Calculated properties

BEEF-vdW gives CuAl2AsSe2 (No. 22) a m_h* (harmonic average over directions) of 0.358 m0.
r²SCAN+D3(BJ) predicts that a Tl atom occupying a Cd lattice site in Ag2CdSiS4 (No. 31) (1 in 4) has a M_tot per cell of 1 μ_B and a maximum atom-resolved spin moment of 0.185 μ_B.